Calculated properties

When magnesium zinc oxide (MgZnO₂) (space group Pmn2₁) ((001) biaxial strain, ε = -2%) is calculated with PBE, the electron effective mass is 0.26 m0.

We ran PBE+D2 on rutile iron(II) fluoride (space group P4₂/mnm) and found that its computed Eg^dir is 0.496 eV.

When the Ni-Cu-Al compound NiCu₆Al (space group R3̄m) is calculated with LDA, the atomic volume is 11.2 A^3/atom.

We ran PBE on lead titanium niobium oxide (Pb₂TiNbO₆) (space group P4/mmm) and found that its formation energy from the elements is -2.18 eV/atom.